formula  space group  theory  resistivity times mean free path along worst axis [×10⁻¹⁶ Ω m²]
orthorhombic CoZr$_{2}$Si  Pmc2$_{1}$  r2SCAN  37.9
monoclinic Ag$_{5}$Cu$_{2}$Pd$_{5}$  C2/m  r2SCAN  13.1
La8SiSb5  I-4  r²SCAN+rVV10  38.8
tetragonal Pd$_{2}$LuSi$_{2}$  I4/mmm  r2SCAN  14.3
tetragonal PdNi$_{2}$Hf$_{2}$  P4/mbm  r2SCAN  18.1
tetragonal GaAu$_{2}$AgBa  I-4m2  r2SCAN  26.5
monoclinic Zn$_{4}$AgIr  C2/m  r2SCAN  12.7
rhombohedral Ga$_{6}$In$_{12}$Ag  R-3  r2SCAN  17.2